First-principles data

Pt2CoNi [No. 65] / GGA-PBEsol / total magnetic moment per atom: 0.8 Bohr magnetons per atom
Co2OSeI2 [No. 99] / GGA-PBE / total magnetic moment per atom: 0.3 Bohr magnetons per atom
BaSrRu2O6 [Imm2] / r²SCAN / total magnetic moment per atom: 0.4 Bohr magnetons per atom
AlNiFeMn [No. 216] / SCAN / total magnetic moment per atom: 1.0 Bohr magnetons per atom
Fe2SeTe [P4mm], -1.2% biaxial strain in the (001) plane / rev-vdW-DF2 / total magnetic moment per atom: 0.9 Bohr magnetons per atom
HfNiO3 [No. 148], in the NiTiO3 lattice / GGA-PBE / total magnetic moment per atom: 0.4 Bohr magnetons per atom
hexagonal SnFe / PW91 (remark: not the ground state) / total magnetic moment per atom: 0.9 Bohr magnetons per atom
CoNa2GeO4 [No. 31], FM ordering / GGA-PBEsol / total magnetic moment per atom: 0.4 Bohr magnetons per atom